{"compound": "a-InGaZnO4 cooled at a rate of 270 × 10¹² K/s", "system": "Ga atom (bonded to 4 O; 3.08 Å from the defect) (the higher in shift of 2 such) at an O vacancy holding two H (charge 0; as two H on metals; the missing O was bonded to 2 In and 2 Ga; nearest metals Ga at 1.8 Å, In at 2.1 Å, Ga at 2.4 Å, In at 2.5 Å and In at 3.6 Å)", "method": "r²SCAN", "remark": "not checked against measurements; a learned potential made the glass; with the core hole its sign may differ", "Ga 1s binding energy shift without final-state effects, relative to the Ga average in the defect-free film [eV]": 0.21, "initial-state Ga 1s core-level shift (CLS) from the same atom's binding energy in the pristine structure [eV]": 0.05}
{"compound": "clean W(110)", "system": "reaction AlMe3 → C3H8Al* + H* (by C-H scission; AlMe3 = trimethylaluminium) at a full inhibitor layer of acetic acid (bound by AcOH → C2H3O2* + ½ H2; 7.4 per nm²), less one molecule per cell,, 1.48 nm² cell", "method": "r2SCAN+rVV10", "remark": "the inhibitors move aside, over an unknown barrier", "net Bader charge of the reacting W atom at the TS [e]": 0.41, "net Bader charge of the reacting C atom at the TS [e]": -1.01, "net Bader charge of the reacting H atom at the TS [e]": -0.23}
{"compound": "atomic Rh adsorbed on Rh(111) precovered with 9.9 AlF per nm²", "system": "1.01 nm² cell", "method": "rev-vdW-DF2", "q_Bader(ads) [e]": -1.60, "Δφ on adsorption [eV]": 0.19, "ω_max of the adsorbate (harmonic) [cm-1]": 172}
{"compound": "h-BN-like Ga0.75Sc0.25N with 4.17% Gd substitution on the cation sublattice, layers constrained to be planar", "system": "stress-free, one quasi-random Ga34Sc12Gd2N48 cell", "method": "DFT-LDA", "remark": "not checked against measurements", "a [Å]": 3.418, "unit-cell dimension along the c axis [Å]": 4.547}
{"compound": "C2H4* dissociation into CH2CH* + H* on ScSi(010) (Sc/Si termination, c < a < b setting)", "method": "rev-vdW-DF2", "remark": "not checked against measurements", "ΔE_r (each adsorbed species calculated separately) [eV]": 0.11}
{"compound": "cubic SiC (3C, F-43m) doped with 7.6×10²⁰ cm⁻³ N (1.56% of the C sites)", "system": "periodic array of neutral dopants, at the undoped r2SCAN lattice", "method": "r²SCAN", "remark": "not checked against measurements", "mean stress-free linear lattice strain [%]": -0.076, "linear lattice dilation per unit dopant density [Å3]": -1.01, "computed energy gap change attributable purely to doping-induced lattice strain [eV]": -0.001}
{"compound": "α-cristobalite SiO2(101) with 4.9 single silanols per nm²", "system": "C atom (in a molecule with no bond to the surface; bonded to 3 H and N; one of 6 alike) of intact adsorbed HfCp(NMe2)3, coverage 0.61 per nm²", "method": "HSE06 ΔSCF on r2SCAN+rVV10 geometries", "remark": "not checked against measurements", "binding-energy shift of the C 1s photoelectron line from that of C with 3 H and one N as bonded neighbours in the gaseous HfCp(NMe2)3 precursor [eV]": 0.61}
{"compound": "gas-phase negative-ion formation process MoI + e⁻ → I⁻ + Mo", "method": "B2GP-PLYP-D3(BJ)//ωB97X-D3(BJ)", "remark": "not checked against measurements", "thermodynamic threshold (T = 0 K) [eV]": -0.18}